Calculated properties

Compound  Case  Functional  Remark  Result
a free-standing (110) film of 3 cation layers cut from tetragonal (P42/nmc) Hf0.5Zr0.5O2  indexed on a 3.6 × 3.6 × 5.2 Å cell, Hf and Zr in alternate planes, bare  r2SCAN+rVV10  not checked against measurements; the film left that phase as it relaxed, and what it became depends on the search  ⟨q_Bader⟩ of cations in cation layer 1 (surface layer = 1, average of both faces) 2.59 e; ⟨q_Bader⟩ of cations in cation layer 2 (surface layer = 1, average of both faces) 2.64 e
m-HfO₂ (1̄11) slab in vacuum (P21/c, 5 cation layers)  peroxo groups on both surfaces from 4 additional O per 44 Å² on each  r2SCAN+rVV10  not checked against measurements  ⟨q_Bader⟩ of cations in cation layer 1 (surface layer = 1, average of both faces) 2.62 e; ⟨q_Bader⟩ of cations in cation layer 2 (surface layer = 1, average of both faces) 2.65 e; ⟨q_Bader⟩ of cations in cation layer 3 (surface layer = 1, average of both faces) 2.66 e